Ir9Rh3Fe4 (P4/mmm, No. 123) was studied in r2SCAN, where its tensile strain at the peak stress equals 9 % and its ideal tensile strength along a cube axis equals 22.9 GPa.